Simulation summary

Formula, Space group, System, Functional, Theoretical lowest direct bandgap [eV]
antifluorite Li2S, Fm-3m, -3% uniaxial strain along [111], PBE0@PBE, 6.059